{"formula": "BeBi12CaTe21(0001) surface", "sg": "R3", "xc": "r2SCAN+rVV10", "E_surf [J m⁻²]": 0.17}
{"formula": "Cs2O6P2Sr", "sg": "R-3m", "xc": "r²SCAN", "calculated bandgap [eV]": 5.57}
{"formula": "Mn2ZnN", "sg": "Cmcm", "xc": "r²SCAN", "bulk modulus [GPa]": 105}
{"formula": "Hg3Cd4Se4S3", "sg": "I-4m2", "xc": "r²SCAN", "high-frequency dielectric constant ε_∞ (r2SCAN)": 8.29}
{"formula": "AsHf6Sc3Te23Ti3", "sg": "P31m", "xc": "r²SCAN", "formation energy [eV/atom]": -0.96}
{"formula": "Tb(SH)3", "sg": "P63/m", "case": "(21-30) surface", "xc": "r²SCAN", "E_surf [J m⁻²]": 0.16}
{"formula": "BCHfTi", "sg": "Cmcm", "xc": "r²SCAN", "bulk modulus [GPa]": 227}
{"formula": "Sr2Pd2Pt", "sg": "Immm", "case": "(013) surface", "xc": "r²SCAN", "electron work function [eV]": 3.02}
{"formula": "AuCa2Cu6O24Pt7", "sg": "P-1", "xc": "r2SCAN+U", "remark": "the magnetic order is undecided", "magnetic moment [μB/atom]": 0.12}
{"formula": "Ba2Ir2O2Sc(001) surface", "sg": "I4/mmm", "xc": "r²SCAN", "E_surf [J m⁻²]": 0.22}
{"formula": "Ge3Se3Y5Zr(10-1) surface", "sg": "Cm", "xc": "r²SCAN", "r2SCAN molecular adsorption energy of H2 [eV]": -0.33}
{"formula": "Ir3Pt19Cu2Si12", "sg": "P-42m", "xc": "r²SCAN", "ρ [g/cc]": 14.43, "formation energy with respect to competing phases [meV per atom]": 20, "atomization energy per atom [eV/atom]": 6.08, "electronic density of states at the Fermi level N(E_F) [per eV per atom]": 0.24}
{"formula": "CdLi2Se4Si", "sg": "P21", "xc": "r2SCAN+rVV10", "magnetic moment [μB/atom]": 0.00}
{"formula": "Ba2BeSiO2N2", "sg": "C2", "xc": "G0W0 from r2SCAN", "quasi-particle gap from single-shot GW [eV]": 4.76}
{"formula": "C6MgTa3Zr2", "sg": "P-3m1", "xc": "r²SCAN", "formation energy [eV/atom]": -0.64}
{"formula": "Ba2PdRh(10-10) surface", "sg": "P-3m1", "xc": "r²SCAN", "E_surf [J m⁻²]": 0.53}
{"formula": "Lu2O5Ti", "sg": "Pnma", "xc": "HSE", "formation energy [eV/atom]": -3.54}
{"formula": "V4Mn3Fe", "sg": "Im-3m", "xc": "r²SCAN", "atomic volume [Å^3/atom]": 13.3}
{"formula": "CaLa3Hf2Ru2O12", "sg": "P1", "case": "(112) surface", "xc": "r²SCAN", "E_surf [J m⁻²]": 1.34}
{"formula": "CuGePt6(110) surface", "sg": "Fm-3m", "xc": "r²SCAN", "E_surf [J m⁻²]": 1.68}
{"formula": "HfPb6Sn2Te13Y2", "sg": "P-1", "case": "neutral point defect V_Pb, under lead-rich conditions", "xc": "r2SCAN+rVV10", "E_f [eV]": 1.58}
{"formula": "GaAlN2", "sg": "P3m1", "case": "(11-20) surface", "xc": "r²SCAN", "E_surf [J m⁻²]": 2.21}
{"formula": "CaN2Zn2(0001) surface", "sg": "P-3m1", "xc": "r²SCAN", "r2SCAN molecular adsorption energy of NH3 [eV]": -0.56}
{"formula": "Fe2NiSi3", "sg": "Cmmm", "xc": "r²SCAN", "atomic volume [Å^3/atom]": 10.6}